First-principles data

TaCl5 adsorbed on θ-TaN(0001) terminated by a complete layer of NH at the sites of the next N, coverage 1.12 per nm², intact by r2SCAN+rVV10 (remark: an idealized termination) → shortest nonbonded distance from adsorbate Ta to surface H 3.19 Å, largest change in Ta-Cl bond length on adsorption -0.086 Å
gaseous ZrCp(OH)2, name: (cyclopentadienyl)dihydroxozirconium by r2SCAN-D4//ωB97X-D3(BJ) (remark: not checked against measurements) → vertical ionization energy 6.02 eV, adiabatic ionization energy 5.98 eV